{"compound": "InAlTe3", "space_group": "Cc", "method": "HSE06", "strength of the strongest infrared line in HSE06 [km/mol per formula unit]": 256, "strength per volume of all the infrared lines in HSE06 [km/mol per Å³]": 6.51, "share of the strongest infrared line in the strength of all, in HSE06 [%]": 23, "highest vibration at Γ, without the longitudinal shift, in HSE06 [cm⁻¹]": 351}